According to ωB97M-V/C-PCM//B3LYP-D4, the aqueous cleavage of the Hf-O bond of Hf(OH)3-OHf(OH)3 (a cluster model of HfO2) by acid hydrolysis with H3O⁺ (1 further explicit water, etchant at 1 mol/L, hydrolysis) (remark: this method missed its lab check; includes the metal's uptake of water; the metal may hold too few waters; with so few waters the separated reactants lie too high, so the etchant seems too reactive; forms with a further bridge, which can be much lower, were left out) has a Gibbs free energy of the reactant complex relative to the separated reactants at 25 °C of -108.0 kJ mol⁻¹, a ΔG‡ (Hf–O cleavage, 25 °C, vs. separated reactants) of -29.7 kJ mol⁻¹ and a ΔGPC relative to isolated reactants (T = 25 °C) of -26.5 kJ mol⁻¹.
According to LC-ωPBE-D3(BJ)/SMD//B3LYP-D4, the aqueous cleavage of the Ti-O bond of Ti(OH)3-OTi(OH)3 (a cluster model of TiO2) by Cl⁻ (3 further explicit waters, etchant at 1 mol/L, a path on which the metal first binds the new group) (remark: this method missed its lab check; includes the metal's uptake of water; the metal may hold too few waters; forms with a further bridge, which can be much lower, were left out) has a Gibbs free energy of the reactant complex relative to the separated reactants at 25 °C of -0.8 kJ mol⁻¹, a G_rel of the 1st TS (forming Ti–Cl bond, 25 °C, zero at separated reactants) of 52.1 kJ mol⁻¹, a Gibbs energy with respect to the infinitely separated reactants of the intermediate with the bond intact and a new group other than water coordinated to the metal at 25 °C of 29.8 kJ mol⁻¹, a Gibbs energy at 25 °C of the second transition state, where the titanium–oxygen bond breaks, referenced to infinitely separated reactants of 55.1 kJ mol⁻¹ and a ΔGPC relative to isolated reactants (T = 25 °C) of 40.6 kJ mol⁻¹.
According to ωB97M-V/C-PCM//B3LYP-D4, hydrolytic cleavage of the gallium–arsenic bond of the GaAs model compound Ga(OH)2(H2O)-AsH2 by H2O in an aqueous medium (2 further explicit waters, in pure water, hydrolysis) (remark: this method missed its lab check; includes the metal's uptake of water; the metal may hold too few waters) has a Gibbs free energy of the reactant complex relative to the separated reactants at 25 °C of -11.4 kJ mol⁻¹, a Gibbs energy at 25 °C of the hydrogen-transfer transition state TS1 with respect to the infinitely separated reactants of 80.3 kJ mol⁻¹, a ΔG(separated reactants → intermediate) at 25 °C (bond intact, no new groups on the metal other than aqua ligands) of 51.2 kJ mol⁻¹ and a ΔGPC relative to isolated reactants (T = 25 °C) of 12.7 kJ mol⁻¹.
According to PBE0-D3(BJ)/SMD//B3LYP-D4, Si–Si hydrolysis of Si(SiH3)(OH)2-SiH3 (silicon cluster model, aqueous, NH3-assisted) (3 further explicit waters, etchant at 1 mol/L, associative path) (remark: this method missed its lab check) has a Gibbs free energy of the reactant complex relative to the separated reactants at 25 °C of 5.9 kJ mol⁻¹, a ΔG_TS1 referenced to the separate reactants (Si–O bond making and H transfer, T = 25 °C) of 48.3 kJ mol⁻¹, a Gibbs free energy of the intermediate (adduct) relative to the separated reactants at 25 °C of 41.7 kJ mol⁻¹ and a ΔGPC relative to isolated reactants (T = 25 °C) of -74.6 kJ mol⁻¹.
At the ωB97M-V/SMD//B3LYP-D4 level, the aqueous cleavage of the Si-Ge bond of SiH(GeH3)2-GeH3 (a cluster model of SiGe) by OH⁻ (3 further explicit waters, etchant at 1 mol/L, associative path) (remark: this method missed its lab check) shows a Gibbs free energy of the reactant complex relative to the separated reactants at 25 °C of 33.1 kJ mol⁻¹, a G_rel of the 1st TS (forming Si–O bond, 25 °C, zero at separated reactants) of 54.6 kJ mol⁻¹, a Gibbs free energy at 25 °C of adduct intermediate Int1 referenced to the infinitely separated reactants of 28.7 kJ mol⁻¹, a free energy of intermediate 2, with the bond cleaved and a new group on the centre, relative to the isolated reactants at 25 °C of 23.2 kJ mol⁻¹, a TS3 free energy referenced to the free reactants (H transfer, 25 °C) of 29.4 kJ mol⁻¹ and a ΔGPC relative to isolated reactants (T = 25 °C) of -43.7 kJ mol⁻¹.
According to DLPNO-CCSD(T)/CBS//B3LYP-D4 plus ωB97M-V/SMD solvation, the aqueous cleavage of the Si-Si bond of Si(OH)3-SiH3 (a cluster model of silicon) by HF (no further explicit waters, etchant at 1 mol/L, direct path with no adduct) (remark: this method missed its lab check) has a Gibbs free energy of the reactant complex relative to the separated reactants at 25 °C of 8.2 kJ mol⁻¹, a Gibbs energy of the transition state relative to the separated reactants (Si-F forms, Si-Si breaks and H transfer, 25 °C) of 177.5 kJ/mol and a ΔGPC relative to isolated reactants (T = 25 °C) of -134.6 kJ mol⁻¹.
According to DLPNO-CCSD(T)/CBS//B3LYP-D4 plus ωB97M-V/SMD solvation, Si-F bond cleavage in Si(SiH3)3-F (cluster model of halogen-etched Si) by aqueous OH⁻ (3 further explicit waters, etchant at 1 mol/L, associative path) (remark: this method missed its lab check) has a Gibbs free energy of the reactant complex relative to the separated reactants at 25 °C of 28.2 kJ mol⁻¹, a Gibbs free energy of the intermediate (adduct) relative to the separated reactants at 25 °C of -6.9 kJ mol⁻¹, a Gibbs energy at 25 °C of the second transition state, where the silicon–fluorine bond breaks, referenced to infinitely separated reactants of 1.1 kJ mol⁻¹ and a ΔGPC relative to isolated reactants (T = 25 °C) of -33.4 kJ mol⁻¹.
According to ωB97M-V/C-PCM//B3LYP-D4, aqueous Si-O scission with H2F3⁻ as the etching species (Si(OSiH3)2(OH)-OSiH3 cluster for SiO2) (3 further explicit waters, etchant at 1 mol/L, associative path) (remark: this method missed its lab check) has a Gibbs free energy of the reactant complex relative to the separated reactants at 25 °C of 34.1 kJ mol⁻¹, a ΔG‡(TS1) relative to separated reactants (Si–F formation + 2 H transfers, 25 °C) of 53.2 kJ mol⁻¹, a Gibbs free energy at 25 °C of adduct intermediate Int1 referenced to the infinitely separated reactants of 44.0 kJ mol⁻¹, a ΔG‡(TS2, H transfer) measured from the separated reactants at 25 °C of 45.8 kJ mol⁻¹, a G(INT2, adduct) − G(separated reactants) at 25 °C of 39.6 kJ mol⁻¹ and a G_rel of the 3rd TS (Si-O bond-breaking step, T = 25 °C, zero at isolated reactants) of 42.1 kJ mol⁻¹.